First-principles data

compound  space group  system  method  remark  result
intermetallic LaPd$_{6}$Cu$_{6}$  C2/m, No. 12  neutral v$_{Cu}$ (site 2 of 2), 26-atom host supercell, chemical potentials taken from the elemental phases  DFT (PBEsol)  -  defect formation enthalpy ΔH$_{f}$ 1.3 eV
VSe$_{2}$H  -  neutral Va$_{Se}$ in a sheet, 48-atom supercell  r2SCAN meta-GGA  -  calculated largest eigenvalue gap in the neighborhood of the Fermi level 0.714 eV; calculated gap between the highest occupied and lowest unoccupied levels 0.714 eV
B1 CdO  -  Ga$_{Cd}$, 1-in-16 replacement  DFT (PBEsol)  -  ΔE$_{sub}$ -1.4 eV
intermetallic ScPtPdZn(100) slab  I-4m2, No. 119  d$_{slab}$ = 6.1 Å  r2SCAN meta-GGA  -  workfunction 4.0 eV
Li$_{2}$SiSe$_{2}$S  Cmc2$_{1}$, No. 36  -  DFT (PBEsol)  -  B$_{0}$ 34 GPa
Hf$_{3}$Ti$_{2}$C$_{2}$N$_{3}$  Imm2, No. 44  neutral v$_{Hf}$ (site 3 of 3), 50-atom supercell  r2SCAN meta-GGA  -  mean radial displacement of the defect's first coordination shell (positive outward) 0.069 angstrom; maximum atomic displacement in the host lattice 0.166 angstrom
RaZnPF  P4/nmm, No. 129  -  r2SCAN meta-GGA  -  ΔE$_{f}$ -2.0 eV/atom
Mg3TaIr4  P4/mmm  -  HSE06 hybrid DFT  -  density of states within about 0.4 eV of the Fermi energy 0.189 states/eV per atom
intermetallic CoAl$_{3}$  Cmcm, No. 63  -  rSCAN  -  density of states within about 0.4 eV of the Fermi energy 0.287 states/eV per atom
K$_{3}$RbAl$_{4}$As$_{4}$O$_{2}$  P1, No. 1  -  HSE06 hybrid DFT  -  calculated bandgap energy 2.7 eV
β-BaZrF$_{6}$  -  Cl$_{F}$ (3-fold site), 1-in-24 replacement  PET-MAD-S 1.6 (machine-learned potential)  -  ΔE$_{sub}$ 2.8 eV
La2Ni3PtGe4  C222  Al substituting for Ge (site 1 of 3), 1 in 12  SOGGA  doubtful: it includes the strain energy of another functional's geometry  ΔE$_{sub}$ 0.3 eV